Calculated properties

Compound & System & Functional & Remark & Result \\
\hline
α-cristobalite SiO2(101) with 4.9 single silanols per nm² & etch step (*O)3SiBr + H2O(g) → (*O)3Si(OH) + HBr(g) (H2O replacing Br), 1.63 nm² cell & r²SCAN+rVV10 & - & zero-point correction to the activation barrier (from the adsorbed state) 0.03 eV; zero-point correction to the transition-state energy (relative to the separated reactants) 0.12 eV; zero-point correction to the adsorption energy before reaction 0.09 eV; zero-point correction to the reaction energy (from the separated reactants to the separated products) -0.04 eV \\
H-covered Si(110) surface, apart from the reacting sites & reaction B2H6(g) → BH3* + BH3(g) (dissociative adsorption) at two bonded surface atoms (bare Ge and bare Ge), 1.25 nm² slab cell & r²SCAN+rVV10 & the saddle covers only part of the step & zero-point correction to the activation barrier (from the adsorbed state) -0.09 eV; zero-point correction to the transition-state energy (relative to the separated reactants) -0.07 eV \\